DFT results

When a F–F defect pair (F_O–F_O) in theta-Al₂O₃ (charge +1, spin 1/2, on the O site with 3 Al at a mean 1.83 Å and the O site with 3 Al at a mean 1.79 Å, about C1 symmetry, nucleus: O with 3 Al at 1.76 to 1.88 Å, 3.07 Å from the atom with the most spin) is calculated with DD-PBE0 on HSE06 geometries (remark: this charge is never the stable one), the isotropic ¹⁷O hyperfine coupling a is -32.2 MHz, the axial ¹⁷O hyperfine coupling b (A∥ = a + 2b) is -4.33 MHz, the quadrupole coupling eQVzz/h of ¹⁷O is 3.12 MHz and the net spin on the atom (in its Voronoi cell) is 0.046 electrons.
When a C–Li defect pair (C_O–Liᵢ) in baddeleyite-type HfO₂ (charge 0, spin 1/2, on the O site with 4 Hf at a mean 2.20 Å, about C1 symmetry, nucleus: O with 3 Hf at 2.04 to 2.15 Å, 2.9 Å from the atom with the most spin) is calculated with DD-PBE0 on HSE06 geometries, the isotropic ¹⁷O hyperfine coupling a is -9.34 MHz, the axial ¹⁷O hyperfine coupling b (A∥ = a + 2b) is -4.71 MHz and the net spin on the atom (in its Voronoi cell) is 0.031 electrons.
When an Y–H defect pair (Y_Zr–Hᵢ) in ordered Hf₀.₅Zr₀.₅O₂ (No. 7) (polar orthorhombic phase, Hf and Zr in alternate (001) planes, charge -1, spin 1/2, about C1 symmetry, nucleus: O with 1 H at 1.01 Å, 2 Hf at 2.11 to 2.25 Å and 1 Y at 2.36 Å, 3.32 Å from the atom with the most spin) is calculated with r²SCAN on HSE06 geometries (remark: this charge is never the stable one; in a test radical the isotropic part was over 25% off the all-electron value), the isotropic ¹⁷O hyperfine coupling a is -88.9 MHz and the axial ¹⁷O hyperfine coupling b (A∥ = a + 2b) is -11.5 MHz.
We ran HSE on Ru on Zr's site in monoclinic ZrO2 (P21/c) (charge -1, spin 1/2, about C1 symmetry, nucleus: O with 3 Zr at 2.14 to 2.26 Å and 1 Ru at 2.16 Å, 2.16 Å from the atom with the most spin) and found that its isotropic ¹⁷O hyperfine coupling a is -9.45 MHz, its axial ¹⁷O hyperfine coupling b (A∥ = a + 2b) is -3.99 MHz, its quadrupole coupling eQVzz/h of ¹⁷O is -2.21 MHz, its field-gradient asymmetry η is 0.34, its net spin on the atom (in its Voronoi cell) is 0.020 electrons and its net s spin on the atom (in its PAW sphere) is 0.001 electrons.
When a C–Fe defect pair (C_O–Fe_Ga) in monoclinic Ga₂O₃ (charge +1, spin 2, on the Ga site with 6 O at a mean 2.00 Å and the O site with 3 Ga at a mean 1.87 Å, about Cs symmetry, nucleus: O with 3 Ga at 1.87 to 2.09 Å and 1 Fe at 2.01 Å, 2.01 Å from the atom with the most spin) is calculated with r²SCAN on HSE06 geometries (remark: may be spin-contaminated; in a test radical the isotropic part was over 25% off the all-electron value), the isotropic ¹⁷O hyperfine coupling a is -12.8 MHz and the axial ¹⁷O hyperfine coupling b (A∥ = a + 2b) is -3.63 MHz.